We ran HSE06 on r2SCAN geometries on an In atom (with a share of the trapped electrons; neighbours O at 2.11, 2.27, 2.32, 2.40 and 2.44 Å; nearest metal Ga at 2.65 Å; 2.29 Å from the defect) at an O vacancy holding one H (charge -1; as H on metal; the missing O was bonded to 3 In and 1 Ga; nearest metals Ga at 2.0 Å, Ga at 2.2 Å, In at 2.3 Å, In at 2.3 Å and In at 2.9 Å) in glassy InGaZnO₄ (remark: such values missed their lab check, which had only other elements; a learned potential made the glass; metals trap two of the electrons, and in HSE06 such forms are almost never as stable as charge +1; includes a lasting rearrangement of the glass) and found that its ¹¹⁵In quadrupolar coupling constant C_Q is -382 MHz and its quadrupolar asymmetry parameter ηQ is 0.15.
When an In atom (bonded to 4 O and 1 H; to 5 O without the defect; 1.92 Å from the defect) at interstitial H (charge -1; as H on metal; nearest metals Ga at 1.5 Å, In at 1.9 Å, In at 3.1 Å, Ga at 3.2 Å and Ga at 3.2 Å) in amorphous In-Ga oxide (In:Ga = 1:1) is calculated with HSE06 on r2SCAN geometries (remark: such values missed their lab check, which had only other elements; a learned potential made the glass; usually not the lowest form at this charge), the ¹¹⁵In quadrupolar coupling constant C_Q is -214 MHz.
When an In atom (bonded to 5 O at 2.04 to 2.17 Å) in amorphous oxide with a metal composition of In:Ga:Zn = 2:1:1 (defect-free, melt-quenched sample 2) is calculated with r2SCAN with semicore states (remark: such values missed their lab check, which had only other elements; a learned potential made the glass), the ¹¹⁵In quadrupolar coupling constant C_Q is 249 MHz.
When an In atom (neighbours O at 2.08, 2.13, 2.15, 2.18 and 2.20 Å; nearest metal In at 3.25 Å; 2.57 Å from the defect) at interstitial H (charge +1; as a hydroxyl; nearest metals In at 2.6 Å, In at 2.6 Å, In at 2.7 Å, In at 3.1 Å and In at 3.3 Å) in glassy In₂O₃ is calculated with DFT-r2SCAN (remark: such values missed their lab check, which had only other elements; a learned potential made the glass), the ¹¹⁵In quadrupolar coupling constant C_Q is 277 MHz and the quadrupolar asymmetry parameter ηQ is 0.35.
We ran LAK on r2SCAN geometries on an In atom (with a share of the trapped electrons; neighbours O at 2.14, 2.20, 2.27 and 2.35 Å; nearest metal Zn at 2.58 Å; 3.4 Å from the defect) at an O vacancy holding one H (charge -1; as H on metal; the missing O was bonded to 1 In, 1 Ga and 1 Zn; nearest metals Ga at 2.1 Å, Zn at 2.3 Å, Zn at 3.1 Å, In at 3.4 Å and Zn at 3.5 Å) in amorphous In-Ga-Zn oxide (In:Ga:Zn = 1:3:6) (remark: such values missed their lab check, which had only other elements; a learned potential made the glass; it may ionize in a larger cell; metals trap two of the electrons, and in HSE06 such forms are almost never as stable as charge +1) and found that its ¹¹⁵In quadrupolar coupling constant C_Q is 237 MHz and its quadrupolar asymmetry parameter ηQ is 0.43.
We ran LAK on r2SCAN geometries on an In atom (with a share of the trapped electrons; neighbours O at 2.09, 2.15, 2.26 and 2.35 Å; nearest metal In at 2.81 Å; 2.55 Å from the defect) at interstitial H (charge -1; as a hydroxyl; nearest metals Zn at 2.3 Å, Zn at 2.4 Å, In at 2.5 Å, In at 2.7 Å and In at 3.3 Å) in amorphous oxide with a metal composition of In:Ga:Zn = 2:1:2 (remark: such values missed their lab check, which had only other elements; a learned potential made the glass; metals trap two of the electrons, and in HSE06 such forms are almost never as stable as charge +1; includes a lasting rearrangement of the glass; the sign means little, as η is near 1) and found that its ¹¹⁵In quadrupolar coupling constant C_Q is 223 MHz and its quadrupolar asymmetry parameter ηQ is 0.82.
We ran LAK on r2SCAN geometries on an In atom (bonded to 5 O; 3.22 Å from the defect) at an O vacancy (charge 0; the missing O was bonded to 1 In, 2 Ga and 1 Zn; nearest metals Ga at 1.5 Å, In at 1.9 Å, Zn at 2.0 Å, Ga at 2.4 Å and In at 3.2 Å) in amorphous oxide with a metal composition of In:Ga:Zn = 2:1:3 (remark: such values missed their lab check, which had only other elements; a learned potential made the glass) and found that its ¹¹⁵In quadrupolar coupling constant C_Q is -272 MHz.
We ran HSE06 on r2SCAN geometries on an In atom (bonded to 5 O at 2.11 to 2.21 Å) (the higher in coupling of 2 such) in amorphous oxide with a metal composition of In:Ga:Zn = 2:3:1 (defect-free, melt-quenched sample 2) (remark: such values missed their lab check, which had only other elements; a learned potential made the glass) and found that its ¹¹⁵In quadrupolar coupling constant C_Q is -110 MHz.
When an In atom (bonded to 6 O; to 5 O without the defect; 2.67 Å from the defect) at interstitial H (charge +1; as a hydroxyl; nearest metals In at 2.5 Å, In at 2.7 Å, In at 2.7 Å, Zn at 2.8 Å and Zn at 3.0 Å) in amorphous In-Ga-Zn oxide (In:Ga:Zn = 5:1:6) is calculated with DFT-r2SCAN (remark: such values missed their lab check, which had only other elements; a learned potential made the glass; the sign means little, as η is near 1), the ¹¹⁵In quadrupolar coupling constant C_Q is -162 MHz and the quadrupolar asymmetry parameter ηQ is 0.96.
When an In atom (bonded to 6 O; 2.87 Å from the defect) at interstitial H (charge -1; as a hydroxyl; nearest metals Ga at 2.3 Å, In at 2.5 Å, In at 2.7 Å, In at 2.9 Å and Zn at 3.2 Å) in amorphous oxide with a metal composition of In:Ga:Zn = 2:2:1 is calculated with DFT-r2SCAN (remark: such values missed their lab check, which had only other elements; a learned potential made the glass; metals trap two of the electrons, and in HSE06 such forms are almost never as stable as charge +1), the ¹¹⁵In quadrupolar coupling constant C_Q is 152 MHz and the quadrupolar asymmetry parameter ηQ is 0.70.
When an In atom (bonded to 6 O at 2.12 to 2.33 Å) in amorphous oxide with a metal composition of In:Ga:Zn = 4:1:1 (defect-free, melt-quenched sample 2) is calculated with DFT-r2SCAN (remark: such values missed their lab check, which had only other elements; a learned potential made the glass), the ¹¹⁵In quadrupolar coupling constant C_Q is 145 MHz and the quadrupolar asymmetry parameter ηQ is 0.55.
When an In atom (bonded to 5 O; 2.75 Å from the defect) at an O vacancy holding two H (charge +2; as one H on metal and a hydroxyl; the missing O was bonded to 3 In and 1 Zn; nearest metals Zn at 1.9 Å, In at 2.2 Å, In at 2.2 Å, In at 2.7 Å and Zn at 3.3 Å) in amorphous In-Zn oxide (In:Zn = 1:1) is calculated with DFT-r2SCAN (remark: such values missed their lab check, which had only other elements; a learned potential made the glass; the structure isn't a minimum in HSE06), the ¹¹⁵In quadrupolar coupling constant C_Q is 293 MHz and the quadrupolar asymmetry parameter ηQ is 0.65.